- GeSiC [P3m1], 12 GPa: DFT (r2SCAN) (remark: without LO-TO splitting) top zone-centre optical mode 788 cm^-1
- Hg3STe2 [Imm2]: rev-vdW-DF2 (remark: without LO-TO splitting) top zone-centre optical mode 232 cm^-1
- Zr4Ta [P-1]: DFT (PBEsol) N(E) within ~0.4 eV of E_F 1.567 states/eV per atom, maximum zone-centre phonon frequency ω_max of the modelled cell 168.1 cm^-1
- Ti2W2CN [I-4m2]: TM N(E) within ~0.2 eV of E_F 0.719 states/eV per atom
- TaTiHf3NbSi4 [Pm]: r2SCAN+D3(BJ) N(E) within ~0.4 eV of E_F 0.474 states/eV per atom, mixing enthalpy with respect to P4/m TaTiNb4Si4 and P4/m TaTiHf4Si4 -2.417 meV per atom
- CuPt-ordered InGaP2, +2% equibiaxial strain in (10-10): DFT (r2SCAN) theoretical band gap 0.82 eV [experiment: unstrained Ga0.5In0.5P (CuPt-ordered, R3m): band gap 1.85 eV (298 K, ordered alloy, smallest gap observed)]
- Y5In [P4/mmm]: vdW-DF2 cell volume per atom 32.1 Å³/atom
- Mg2PbSeS2 [C2/m]: DFT (r2SCAN) hole effective mass m_h* harmonically averaged over directions 0.412 m_e, maximum zone-centre phonon frequency ω_max of the modelled cell 332.0 cm^-1, mixing enthalpy with respect to P-3m1 Mg2PbS3 and P-3m1 Mg2PbSe3 6.226 meV per atom
- Y3SbTe2 [P-3m1]: optB86b-vdW E_f -1.35 eV/atom
- YZn2Ga2 [I4/mmm], 4.5 GPa: SevenNet-l3i5 (machine-learned potential) (remark: without LO-TO splitting) top zone-centre optical mode 260 cm^-1
- TaVCSe2 [P3m1]: PBEsol+DMFT maximum long-time d-shell magnetic moment in the paramagnetic phase 0.068 μB, max. instantaneous d moment 1.784 μB, quasiparticle mass enhancement 1.121
- HfAu2In [Fm-3m]: PBEsol+SOC N(E) within ~0.2 eV of E_F 0.327 states/eV per atom
- TaVGe2Si2 [C2/m]: DFT (PBEsol) E_f -0.34 eV/atom
- Lu2HfN3 [P-3m1], on the lattice of Y2HfN3: WC N(E) within ~0.2 eV of E_F 0.178 states/eV per atom
- Cs2ZnF5 [P4/mmm], -1% equibiaxial strain in (001): DFT (r2SCAN) cell parameter a 6.362 angstrom, unit-cell parameter c 4.165 angstrom, density 4.197 g/cc, mean NN distance 2.213 angstrom, smallest first-neighbour distance of cesium 3.087 angstrom, longest Cs bond length in the first coordination shell 3.181 angstrom
- Cs2Li2Cd2Te3Se [C2]: optB88-vdW cell volume per atom 33.2 Å³/atom